Calculated properties

With DFT (r2SCAN), we obtain for Zr₅Pb₃ (P6₃/mcm) a states at the Fermi level per eV per atom of its element (Zr 4d) of 0.79, a states at the Fermi level per eV per atom of its element (Pb 6s) of 0.005 and a states at the Fermi level per eV per atom of its element (Pb 6p) of 0.075. Calculations on RbGeIBr₂ (P2₁/m) with r²SCAN+rVV10 yield a field gradient Vzz (Br) of 31.4 ×10²¹ V/m², a field gradient's asymmetry (Br) of 0.09, a quadrupole coupling size (Br) of 235 MHz and a highest NQR line (Br) of 117 MHz. Calculations on CsFe2P5O16 (Pc) with r²SCAN+U yield an energy above hull of 0.0 meV/atom and a density of 3.20 g/cm³. With DFT (r2SCAN), we obtain for CaPb₃Cl₄F₄ (P4mm) a distance to the next valence band of 0.03 eV.